Formula & Space group & System & Method & Remark & Result \\
\hline
sapphire (Al2O3) & - & H_i-Si_Al associate, charge -1, C3 symmetry & RPBE at r2SCAN's lattice & - & length of the defect's H-Si bond 1.419 Å \\
Ge(111), with one H on each top Ge atom & - & etch step (*Ge)3GeF + HCl(g) → (*Ge)2GeClF + *GeH (HCl breaking the Ge-Ge back bond), 1.25 nm² cell & r2SCAN+rVV10 & - & Ge-Cl distance at the transition state (a bond that the reaction forms) 2.54 Å; Ge-H distance at the transition state (a bond that the reaction forms) 1.81 Å; chlorine–hydrogen separation in the transition state for the bond that breaks 1.55 Å; TS bond distance of the Ge–Ge bond cleaved in the reaction 2.92 Å; TS imaginary frequency (lower bound) 651 cm⁻¹ \\
free-standing (101) slab of polar orthorhombic (Pca21) Hf0.5Zr0.5O2 with 12 cation layers & - & polar axis c, Hf and Zr in alternate planes, bare & LDA on r2SCAN+rVV10 geometries & not checked against measurements; it may have no barrier to the lower form; only metastable & E_vac(P+ face) − E_vac(P− face) -3.08 eV \\
aqueous cleavage of the Si-O bond of Si(OH)3-OB(OH)3⁻ (a cluster model of borosilicate glass) by water (helped by H3PO4) & - & 3 further explicit waters, etchant at 1 mol/L, associative path & ωB97M-V/C-PCM//B3LYP-D4 & this method missed its lab check & free energy of the pre-reaction complex with respect to the isolated reactants at 25 °C -30.3 kJ mol⁻¹; first transition-state free energy with respect to infinitely separated reactants (silicon–oxygen bond formation and hydrogen transfer, 25 °C) 28.3 kJ mol⁻¹; ΔG(INT1, adduct) at 25 °C relative to separated reactants 30.3 kJ mol⁻¹; free energy of the second transition state (2 hydrogen transfers) with respect to the isolated reactants at 25 °C 57.2 kJ mol⁻¹; Gibbs free energy of the second intermediate (adduct) relative to the separated reactants at 25 °C 33.6 kJ mol⁻¹; ΔG‡ for Si-O bond cleavage via TS3 measured from the separated reactants at 25 °C 33.8 kJ mol⁻¹ \\
TiN(001)/amorphous HfO2/TiN(001) with an excess of 5.2 O atoms nm⁻² & - & N atom (bonded to 5 Ti at 2.04 to 2.15 Å; 3.5 Å from the defect's centre; in the electrode's outer plane) at Si on Hf's site (3.1 Å into the amorphous HfO2 from the electrode's outer plane) in a stack & r2SCAN ΔSCF & atoms' shifts narrowly missed their lab check; one small model of the interface; the stack has a lower, rebuilt form & N 1s BE shift vs. the same atom without the defect -0.18 eV \\
aqueous conversion of [Co(C3H2O4)(OH)(H2O)3]⁻ (octahedral, quartet, ligand bound by 2 carboxyl O) to [Co(C3H2O4)(OH)(H2O)2]⁻ (trigonal bipyramidal, quartet, ligand bound by 2 carboxyl O) & - & balanced by liquid water; ligand, in any protonation state: malonate & LC-ωPBE-D3(BJ)/SMD//B3LYP-D4 with no outer waters & not checked against measurements & standard Gibbs free energy change at 25 °C -17.5 kJ mol⁻¹ \\
C at the Σ13 (510)[001] symmetric tilt grain boundary in bcc Mo & - & one solute atom per 0.76 nm² & r2SCAN meta-GGA & only its sign was checked against measurements & Rice-Wang change in work of separation per solute atom, solute left in its as-cleaved position (negative if embrittling) -0.12 eV; solute-induced change in work of separation, without solute migration to a more stable surface site -0.03 J m⁻² \\
adsorbed CH3 on the (111) surface of copper & - & 0.9 nm² cell & r2SCAN+rVV10//rev-vdW-DF2 & a forced packing, past saturation & average chemisorption or physisorption energy per adsorbate at 12.2 per nm², negative if bound -0.85 eV \\
cubic IrAl & Pm-3m, No. 221 & self-supporting film (orientation (110), thickness 1.06 nm), 5 atomic layers, with 7.9 N atoms/nm² adsorbed in an ordered layer on the top face & r2SCAN meta-GGA & the adsorbed layer is unstable against desorbing as molecules & separation of atomic planes 1 and 2 from the top after relaxation 2.266 Å; separation of atomic planes 2 and 3 from the top after relaxation 2.089 Å; separation of atomic planes 3 and 4 from the top after relaxation 2.117 Å \\
cubic Co & Fm-3m, No. 225 & F–vacancy complex, ferromagnetic, vacancies in equilibrium, under 1 bar each of HF and H2, if no compound forms & PBEsol on rescaled RPBE geometries & not checked against measurements & log₁₀ solubility of F (F/host atomic ratio) at 100 °C -51.5; log₁₀ solubility of F (F/host atomic ratio) at 400 °C -29.8; log₁₀ solubility of F (F/host atomic ratio) at 800 °C -19.7 \\
H-covered Si0.5Ge0.5(100)-(2×1) in which both atoms of every dimer carry one H each & - & reaction Ge-H* + PCl3 → Ge-Cl* + PHCl2, 1.22 nm² cell, gas at 10 Pa & transition-state theory on HSE06-D3(BJ)//r2SCAN+rVV10 & r2SCAN+rVV10 missed its lab check on sticking probabilities; a lower path may exist; one random arrangement of the alloy & log10(r_net / s⁻¹) per site at 150 °C, competing reactions neglected -10.2; log10(r_net / s⁻¹) per site at 250 °C, competing reactions neglected -8.2; log10(r_net / s⁻¹) per site at 350 °C, competing reactions neglected -6.8; log10(r_net / s⁻¹) per site at 450 °C, competing reactions neglected -5.8 \\
C2H2 on Si-terminated HfSi(210) (b < c < a setting) & - & - & rev-vdW-DF2 & this method missed its lab check on binding energies & Gibbs free energy change on adsorption (harmonic) at 200 °C and 10 Pa -1.15 eV; Gibbs free energy change on adsorption (harmonic) at 300 °C and 10 Pa -0.89 eV; Gibbs free energy change on adsorption (harmonic) at 400 °C and 10 Pa -0.63 eV \\